DFT results

formula; space group; system; functional; remark; result
In-Ga-Zn oxide (amorphous, 3:2:1 metal atomic ratio); -; "O atom (bonded to 2 In and 2 Ga; to 2 In and 1 Ga without the defect; 2.69 Å from the defect) at an O vacancy with two H 2.1 and 4.1 Å away (charge +2; as one H on metal and a hydroxyl; the missing O was bonded to 1 In and 2 Ga; the metals nearest to the vacant site are Ga at 2.4 Å, In at 2.5 Å, Ga at 2.6 Å, In at 3.2 Å and In at 3.3 Å)"; DFT (r2SCAN); "not checked against measurements; a learned potential made the glass; without the cell's charged background, about 0.2 eV higher per unit of positive charge; with the core hole its sign may differ"; "initial-state O 1s binding energy relative to the average for oxygen in the defect-free film 0.88 eV; initial-state O 1s core-level binding energy shift relative to the same atom in the defect-free structure 1.16 eV"
α-quartz SiO2(0001) with 9.7 F per nm²; -; etch step (*O)2SiF2 + HF(g) + NH3(g) → (*O)SiF3 + *OH + NH3(g) (HF breaking the Si-O back bond, with NH3 as the proton's relay), 1.44 nm² cell; r2SCAN+rVV10; "this method missed its lab check on barriers; a barrierless path may exist; a better way to the gas may need less; a higher saddle may lie on the way; the saddle covers only a later part of the step"; overall activation barrier including desorption (largest uphill energy difference from any state to a later one) 0.93 eV
HfZrO4; #2; Fe-on-Zr substitution, an ordered alloy; hybrid DFT (HSE06); this method missed its lab check on levels; "0–0 transition energy for hole capture starting from charge state -2 3.47 eV; reorganization energy for hole capture by the q = -2 defect 0.96 eV; average phonon energy for hole capture in charge state -2 72 meV; lower limit of the Huang-Rhys parameter for hole capture at q = -2 13.4; classical activation barrier to radiationless hole capture at a centre of charge -2 1.66 eV; free-to-bound emission peak (radiative hole capture, initial q = -2) 2.52 eV"
diffusion of the pair of substitutional Ge and a vacancy on Ni sites along the Σ5 (310)[001] symmetric tilt grain boundary in CsCl-type NiAl; -; -; DFT (r2SCAN); "not checked against measurements; a path might leave an antisite behind; a lower path may exist"; "energy barrier to migration along [1-30] 4.11 eV; migration barrier along the easiest direction, referenced to bulk -1.70 eV; migration barrier in the easiest direction minus the bulk's, plus the segregation energy -3.64 eV"
short-circuited TiN(111)/Pca2_1-ZrO2(001)/TiN(111) heterostructure with each electrode terminated by its Ti plane; -; 8 cation planes thick, rock-salt TiN strained to fit the film, abrupt single-domain model, polarization counted from cubic fluorite, with 1/2 O added and 1/2 H added for each outermost cation at its top interface, at the bottom electrode; LDA on r2SCAN+rVV10 geometries; "the same calculation in r2SCAN+rVV10 missed its lab check; a band edge is near the Fermi level in r2SCAN+rVV10, so carriers may spill into the film; electrons in the film probably pin an interface's barrier; includes any change in the interface's bonding"; change in electron barrier height on polarisation reversal (pointing away from the electrode minus towards it) 0.48 eV
4H-SiC; -; Ag-on-Si substitution, 4H polytype, charge -2, spin 1/2, on the hexagonal site of Si, about C1 symmetry, nucleus: Si with 4 C at 1.83 to 1.90 Å, 4.94 Å from the atom with the most spin; r2SCAN on HSE06 geometries; -; net unpaired spin inside the atomic Voronoi polyhedron 0.015 electrons
α-Al2O3; R-3c; Ga on Al's site next to La on Al's site, charge 0, atom: O with 2 Al at 1.84 to 1.94 Å, 1 Ga at 1.88 Å and 1 La at 2.46 Å, 1.9 Å from the defect; DFT (r2SCAN); -; "net Bader charge on O in the ground state -1.51 e; Bader charge difference Δq of O (defective minus pristine crystal) 0.17 e"
beta-Ga2O3; C2/m; Sn on Ga's site next to Zn on Ga's site, charge +1, spin 1/2, on the Ga site with 4 O at a mean 1.84 Å and the Ga site with 6 O at a mean 2.00 Å, about Cs symmetry, nucleus: Ga with 6 O at 1.88 to 2.10 Å, 4.36 Å from the atom with the most spin, mean of 2 alike; r2SCAN on HSE06 geometries; the sign means little, as η is near 1; ⁶⁹Ga quadrupole coupling constant 16.0 MHz
decomposition of CH3CH2OH* into CH3CH2O* and H* over Ir(111) with MeCp preadsorbed at 1.9 × 10¹⁴ cm⁻²; -; 1.61 nm² cell; r2SCAN+rVV10//rev-vdW-DF2; "the same calculation in rev-vdW-DF2 missed its lab check on clean surfaces' barriers; it binds differently on the clean surface; the clean surface's cell may differ in width"; transition-state energy relative to that on the clean surface, both referenced to the gas phase 0.10 eV
monoclinic ZrO2; -; Ba-on-Zr substitution, net spin 1 μB at charge -1 and 0 μB at charge -2; HISS; "one charge is never the lowest (negative U); such values missed their lab check"; emission linewidth at 0 K for electron capture by the -1 charge state 0.62 eV
polar o-phase (Pca21) Hf0.5Zr0.5O2 (111) layer between two grounded Rh (111) contacts; -; 6 cation planes thick, ordered alloy, fcc Rh strained to fit the film, abrupt single-domain model, polarization counted from cubic fluorite, with 1/2 N added for each outermost cation at its top interface, polarized toward the top interface; TASK on r2SCAN+rVV10 geometries; the same calculation in HSE06 missed its lab check; "electron injection barrier at the electrode from which the polarization points away 2.52 eV; electron barrier Φe at the interface with positive bound polarization charge 2.78 eV; Φp (P pointing away from the interface) 2.81 eV; hole SBH at the interface on the head side of the polarization vector 2.56 eV"
Si-O scission by HF with HCl (aqueous, SiO2 modeled as the cluster Si(OSiH3)(OH)2-OH); -; 3 further explicit waters, etchant at 1 mol/L, its parts already together, associative path; ωB97M-V/SMD//B3LYP-D4; this method missed its lab check; "Gibbs free energy of activation ΔG‡ at 25 °C for the greatest climb from the reactants or any previously reached minimum 56.1 kJ mol⁻¹; log10 of the Eyring rate constant per bond (s⁻¹) at 25 °C and 1 M preassociated etchant 3.0"